DFT results

Q: What does DFT (r2SCAN) give for an In atom (bonded to 5 O and 1 H; to 6 O without the defect; 1.95 Å from the defect) at interstitial H (charge -1; as H on metal; nearest metals Zn at 1.8 Å, In at 1.9 Å, Ga at 2.6 Å, Zn at 2.7 Å and Ga at 3.4 Å) in underdense amorphous InGaZnO4 of density 5.53 g/cm³ (remark: such values missed their lab check, which had only other elements; a learned potential made the glass; usually not the lowest form at this charge)?
A: The ¹¹⁵In quadrupole coupling C_Q (eQV_zz/h) is 202 MHz and the electric field gradient asymmetry parameter is 0.48.

Q: What does HSE06 on r²SCAN geometries give for an O atom (bonded to 1 Ga and 2 Zn; 2.59 Å from the defect) at interstitial H (charge -1; as a hydroxyl; nearest metals Ga at 2.3 Å, Zn at 2.6 Å, Ga at 2.7 Å, Zn at 2.9 Å and Zn at 3.3 Å) in amorphous phase of In-Ga-Zn-O with 1:3:2 cation stoichiometry (remark: such values missed their lab check; a learned potential made the glass; metals trap two of the electrons, and in HSE06 such forms are almost never as stable as charge +1)?
A: The oxygen-17 quadrupolar coupling C_Q is 5.17 MHz.

Q: What does PBEsol ΔSCF on r²SCAN+rVV10 geometries give for a Si atom (in H6NSi3; bonded to 2 H and N, and to Mo of the surface) of reacted trisilylamine (split into H6NSi3 (on Mo and O) and 3 × H (on Mo)) on p(2×1)-O/Mo(110) (0.5 ML, threefold hollow) (areal coverage of 0.89 per square nanometer) (remark: not checked against measurements; other products may be lower)?
A: The Si 2p3/2 core-level shift (CLS) referenced to Si coordinated by 3 H and N in gas-phase SiH3(NSi2H6), aligned to the vacuum level by adding the adsorbate-free surface's work function is -1.99 eV.

Task: estimate the HSE06-D3(BJ)//r²SCAN+rVV10 with a ωB97M-V cluster correction result for the etch step (*Ge)2(*SiF)SiF + HF(g) → (*Ge)(*SiF)SiF2 + *GeH (HF breaking the Si-Ge back bond; Ge in place of two of the site's Si neighbours) on silicon (100) surface in the 2×1 reconstruction with one fluorine atom at each end of every dimer (1.18 nm² surface cell) (remark: not checked against measurements).
Answer: E_ads of the reactant (negative if bound) -0.34 eV and ΔE_rxn from isolated reactants to product -0.61 eV